DFT results

crystal	symmetry	functional	compression modulus [GPa]
ilmenite-type magnesium metastannate	R-3, #148	r2SCAN+rVV10	164
ZrNi4Ag	F-43m	DFT-r2SCAN	189